DFT results

At the GGA-PBEsol level, Mo2As3 (P-6m2, No. 187) shows a near-Fermi-level density of states (DOS, window half-width ≈ 0.4 eV) of 0.298 states/eV per atom.
At the r²SCAN level, Al3Cu2NiIr2 (Cmm2, No. 35) shows a near-Fermi-level density of states (DOS, window half-width ≈ 0.4 eV) of 0.487 states/eV per atom.